{"compound": "reaction SiHCl3* → SiHCl2* + Cl* on Si-terminated PtSi(011) (axes b < a < c) precovered with 3.8 CH2CHCH2 per nm²", "system": "A = 1.58 nm²", "method": "RPBE//rev-vdW-DF2", "remark": "the barrier may be too high, as the path starts above the reactants' lowest state; the layer rearranges into a higher form than its reference, and a lower one may exist; DFT didn't follow the whole path", "reverse activation barrier from the separately adsorbed products [eV]": 2.78, "energy of the transition state relative to the gas-phase reactant [eV]": 2.53}
{"compound": "elementary step SiH2I2* → SiH2I* + I* on the Ni/Si-terminated NiSi(111) surface precovered by 1.9 Me-amd nm⁻²", "system": "1.54 nm² cell, Me-amd: N,N'-dimethylacetamidinate", "method": "r2SCAN+rVV10//rev-vdW-DF2", "remark": "the same calculation in rev-vdW-DF2 missed its lab check on clean surfaces' barriers; the layer rearranges into a higher form than its reference, and a lower one may exist; the saddle has no imaginary mode on a rigid slab; the search may have missed a lower arrangement of the layer; the barrier may be too low, as DFT didn't follow the whole path", "reverse activation barrier from the separately adsorbed products [eV]": 1.68}
{"compound": "bond cleavage in HCOOH* to yield HCOO* and H* on Mo(110) with an acetylacetonate adlayer of 2.3 ligands nm⁻²", "system": "1.75 nm² cell, acac: acetylacetonate", "method": "RPBE//rev-vdW-DF2", "remark": "the layer has a lower arrangement that the search missed", "reverse activation barrier from the separately adsorbed products [eV]": 1.44}
{"compound": "formation of AlH(CH3)* and CH3* from AlH(CH3)2* on the Al/Ir-terminated (110) facet of IrAl already carrying 15.6 Ir adatoms per nm²", "system": "A = 1.02 nm²", "method": "RPBE//rev-vdW-DF2", "remark": "a bond is so stretched that an adsorbate may be little more than its pieces; an adsorbed state may be short-lived; further bonds break past the saddle", "reverse activation barrier from the separately adsorbed products [eV]": 1.31}
{"compound": "the reaction Si2H6* + Br* → SiH3SiH2* + HBr* on Si-terminated Mo3Si(110) precovered with 7.4 Br per nm²", "system": "1.35 nm² cell", "method": "RPBE//rev-vdW-DF2", "remark": "the layer rearranges into a higher form than its reference, and a lower one may exist; an adsorbed state may be short-lived; the barrier may be too low, as DFT didn't follow the whole path", "reverse activation barrier from the separately adsorbed products [eV]": 1.59}
{"compound": "SiH3CH3* → CH3* + SiH3* step on Si-terminated tetragonal-phase MoSi2(112) at an O pre-coverage of 12.1 nm⁻²", "system": "A = 1.24 nm²", "method": "r2SCAN+rVV10//rev-vdW-DF2", "remark": "the same calculation in rev-vdW-DF2 missed its lab check on clean surfaces' barriers; the surface itself rearranges; the layer rearranges into a higher form than its reference, and a lower one may exist; the layer has a lower arrangement that the search missed; may include a further rebuilding of the surface; only an estimate, as no saddle converged", "reverse activation barrier from the separately adsorbed products [eV]": 2.00}
{"compound": "reaction Al(CH3)* → Al* + CH3* on Al-terminated Al3Ti(110) precovered with 5.7 Al(CH3) per nm²", "system": "A = 1.4 nm²", "method": "RPBE//rev-vdW-DF2", "remark": "the layer rearranges into a lower form than its reference; the layer has a lower arrangement that the search missed; the barrier may be too high, as the path starts above the reactants' lowest state; the saddle has no imaginary mode on a rigid slab; the search may have missed a lower arrangement of the layer", "reverse activation barrier from the separately adsorbed products [eV]": 0.63}
{"compound": "Si3H8(a) → SiH3SiHSiH3(a) + H(a) on Si-terminated NiSi2(111) predosed to a coverage of 15.6 Ni atoms/nm²", "system": "A = 1.15 nm²", "method": "r2SCAN+rVV10//rev-vdW-DF2", "remark": "the same calculation in rev-vdW-DF2 missed its lab check on clean surfaces' barriers; the surface itself rearranges; an adsorbate has partly split; an adsorbed state may be short-lived; the barrier may be far too high, as the path may not begin at the reactant's lowest pose", "reverse activation barrier from the separately adsorbed products [eV]": 0.46}
{"compound": "dissociation of adsorbed AlH(CH3)2 into adsorbed Al(CH3)2 and H on Al/Rh-terminated RhAl(110) at a preadsorbed Rh coverage of 15.8 nm⁻²", "system": "A = 1.01 nm²", "method": "optB88-vdW//rev-vdW-DF2", "remark": "the same calculation in rev-vdW-DF2 missed its lab check on clean surfaces' barriers; an adsorbed state may be short-lived; the top lies below the separated reactants or products", "reverse activation barrier from the separately adsorbed products [eV]": -0.10}
{"compound": "NH* → H* + N* on NH-precovered Ir(211) (9.1 NH/nm²)", "system": "A = 1.09 nm²", "method": "RPBE//rev-vdW-DF2", "remark": "the layer rearranges into a higher form than its reference, and a lower one may exist; the barrier may be too high, as the path starts above the reactants' lowest state", "reverse activation barrier from the separately adsorbed products [eV]": 0.89}
{"compound": "reaction SiH3Cl* → SiH3* + Cl* on Si-terminated MnP-type RhSi(011) (axes b < a < c) precovered with 4.4 PF3 per nm²", "system": "A = 1.58 nm²", "method": "rev-vdW-DF2", "remark": "this method missed its lab check on clean surfaces' barriers", "reverse activation barrier from the separately adsorbed products [eV]": 1.79, "energy of the transition state relative to the gas-phase reactant [eV]": 1.07}
{"compound": "SiHCl3* → SiHCl2* + Cl* over Si-terminated TaSi2(10-12) in the presence of 3.9 N(CH3)2 per nm²", "system": "A = 1.53 nm²", "method": "r2SCAN+rVV10//rev-vdW-DF2", "remark": "the same calculation in rev-vdW-DF2 missed its lab check on clean surfaces' barriers; the layer rearranges into a higher form than its reference, and a lower one may exist; the barrier may be too low, as DFT didn't follow the whole path", "reverse activation barrier from the separately adsorbed products [eV]": 1.55}
{"compound": "SiCl3OH* → SiCl3* + OH* step on Si-terminated tetragonal-phase WSi2(112) at an O pre-coverage of 12.9 nm⁻²", "system": "A = 1.24 nm²", "method": "r2SCAN+rVV10//rev-vdW-DF2", "remark": "the same calculation in rev-vdW-DF2 missed its lab check on clean surfaces' barriers; the surface itself rearranges; the layer rearranges into a higher form than its reference, and a lower one may exist; may include a further rebuilding of the surface; only an estimate, as no saddle converged", "reverse activation barrier from the separately adsorbed products [eV]": 2.19}
{"compound": "HI* → H* + I* on CH2CHCH2-precovered Rh(111) (3.0 CH2CHCH2/nm²)", "system": "A = 1.01 nm²", "method": "optB88-vdW//rev-vdW-DF2", "remark": "the same calculation in rev-vdW-DF2 missed its lab check on clean surfaces' barriers; the saddle is mainly another motion than the bond's breaking", "reverse activation barrier from the separately adsorbed products [eV]": 2.03}
{"compound": "the reaction SiH4* → SiH3* + H* on Co/Si-terminated CoSi(100) precovered with 1.9 (EtCp) per nm²", "system": "1.56 nm² cell", "method": "RPBE//rev-vdW-DF2", "remark": "the saddle has no imaginary mode on a rigid slab; the saddle is mainly another motion than the bond's breaking", "reverse activation barrier from the separately adsorbed products [eV]": 0.27, "energy of the transition state relative to the gas-phase reactant [eV]": -0.42}
{"compound": "HCOOH* → CHOH* + O* on Ru(10-15) precovered with 2.2 tmm nm⁻²", "system": "1.35 nm² cell, tmm: trimethylenemethane", "method": "RPBE//rev-vdW-DF2", "remark": "the layer rearranges into a lower form than its reference; the layer has a lower arrangement that the search missed; counts from the reactant's rearranged layer; the search may have missed a lower arrangement of the layer", "reverse activation barrier from the separately adsorbed products [eV]": 1.39}
{"compound": "Si2H6* dissociation to SiH3SiH2* + H* over Si-precovered, Si-terminated NbSi2(10-12) (13.7 adatoms/nm²)", "system": "A = 1.53 nm²", "method": "RPBE//rev-vdW-DF2", "remark": "the layer has a lower arrangement that the search missed", "reverse activation barrier from the separately adsorbed products [eV]": 1.70, "energy of the transition state relative to the gas-phase reactant [eV]": 1.03}
{"compound": "elementary step Al(CH3)3* → Al(CH3)2* + CH3* on Al3Sc(111) (Al/Sc termination) precovered with 2.5 acetylacetonate per nm²", "system": "2.03 nm² cell, acac: acetylacetonate", "method": "RPBE//rev-vdW-DF2", "remark": "the layer rearranges into a higher form than its reference, and a lower one may exist", "reverse activation barrier from the separately adsorbed products [eV]": 1.45, "energy of the transition state relative to the gas-phase reactant [eV]": 1.04}
{"compound": "Si2H6* → SiH3SiH2* + H* over Si-terminated CoSi2(111) in the presence of 5.4 SiCl per nm²", "system": "A = 1.12 nm²", "method": "RPBE//rev-vdW-DF2", "remark": "an adsorbed state may be short-lived", "reverse activation barrier from the separately adsorbed products [eV]": 1.17}
{"compound": "elementary step *Si2H6 → *SiH3SiH2 + *H on Si-terminated C54-TiSi2(111) in the presence of 1.7 preadsorbed C6H6 per nm²", "system": "A = 1.82 nm²", "method": "RPBE//rev-vdW-DF2", "reverse activation barrier from the separately adsorbed products [eV]": 0.18, "energy of the transition state relative to the gas-phase reactant [eV]": 0.17}
{"compound": "reaction Si3H8* → SiH3SiH2* + SiH3* on Ni-terminated δ-Ni2Si(100) (axes b < a < c) precovered with 2.9 CH2CHCH2 per nm²", "system": "A = 1.05 nm²", "method": "rev-vdW-DF2", "remark": "this method missed its lab check on clean surfaces' barriers; the layer rearranges into a higher form than its reference, and a lower one may exist; an adsorbate has partly split", "reverse activation barrier from the separately adsorbed products [eV]": 1.45}
{"compound": "the reaction AlH(CH3)2* → AlH(CH3)* + CH3* on Al-terminated Al3Ta(110) precovered with 8.6 CH3O per nm²", "system": "1.4 nm² cell", "method": "r2SCAN+rVV10//rev-vdW-DF2", "remark": "the same calculation in rev-vdW-DF2 missed its lab check on clean surfaces' barriers; the surface itself rearranges; the layer rearranges into a lower form than its reference; an adsorbed state may be short-lived; the layer rearranges into a higher form than its reference, and a lower one may exist; the layer has a lower arrangement that the search missed; only an estimate, as no saddle converged", "reverse activation barrier from the separately adsorbed products [eV]": 1.00}
{"compound": "the reaction SiH3N(CH3)2* → N(CH3)2* + SiH3* on Ru/Si-terminated CsCl-type RuSi(110) precovered with 14.4 Si per nm²", "system": "0.97 nm² cell", "method": "optB88-vdW//rev-vdW-DF2", "remark": "the same calculation in rev-vdW-DF2 missed its lab check on clean surfaces' barriers; the surface itself rearranges", "reverse activation barrier from the separately adsorbed products [eV]": 0.93}
{"compound": "the reaction AlH(CH3)2* → AlH(CH3)* + CH3* on Al-terminated RuAl(100) precovered with 1.9 PF3 per nm²", "system": "1.07 nm² cell", "method": "rev-vdW-DF2", "remark": "this method missed its lab check on clean surfaces' barriers", "reverse activation barrier from the separately adsorbed products [eV]": 0.34, "energy of the transition state relative to the gas-phase reactant [eV]": -1.35, "energy of the transition state less that on the clean surface, both relative to the gas [eV]": -0.03}
{"compound": "reaction SiH3CH3* → CH3* + SiH3* on Si-terminated IrSi(011) (axes b < a < c) precovered with 2.5 CH2CHCH2 per nm²", "system": "A = 1.57 nm²", "method": "optB88-vdW//rev-vdW-DF2", "remark": "the same calculation in rev-vdW-DF2 missed its lab check on clean surfaces' barriers; the layer rearranges into a higher form than its reference, and a lower one may exist", "reverse activation barrier from the separately adsorbed products [eV]": 3.33}
{"compound": "AlH(CH3)2* → AlH(CH3)* + CH3* on aluminum-terminated θ-CuAl2(001) with 2.2 preadsorbed dimethylaminopropoxide/nm²", "system": "1.83 nm² cell, dmap: 1-dimethylamino-2-propoxide", "method": "optB88-vdW//rev-vdW-DF2", "remark": "the same calculation in rev-vdW-DF2 missed its lab check on clean surfaces' barriers; the surface itself rearranges; the layer rearranges into a higher form than its reference, and a lower one may exist", "reverse activation barrier from the separately adsorbed products [eV]": 1.07, "energy of the transition state relative to the gas-phase reactant [eV]": -0.61}